Calculated properties

* monoclinic ReSbOF9 (P21/c): r2SCAN+rVV10 nearest neighbours (Re–O) 1.64 Å, nearest neighbours (Re–F) 1.83 Å, nearest neighbours (Sb–F) 1.86 Å
* Y3Ni2Sn3 (Cmcm): DFT-r2SCAN plasma frequency 2.54 eV, rms Fermi velocity 3.85 ×10⁵ m/s, resistivity times mean free path 32.1 ×10⁻¹⁶ Ω m², lowest plasma frequency 2.01 eV, highest plasma frequency 3.07 eV, resistivity times mean free path along best axis 23.9 ×10⁻¹⁶ Ω m²
* tetragonal FeRh3Ir12 (P4/mmm): DFT-r2SCAN mean Bader charge (Fe) 0.90 e, mean Bader charge (Rh) 0.17 e, mean Bader charge (Ir) -0.12 e
* Sr2IrB10 (Pbam): DFT-r2SCAN electrons per atom (filled shells, Ir 5d) 7.7, band centre from the Fermi level (filled shells, Ir 5d) -2.70 eV, electrons per atom (filled shells, B 2p) 2.6, band centre from the Fermi level (filled shells, B 2p) -3.99 eV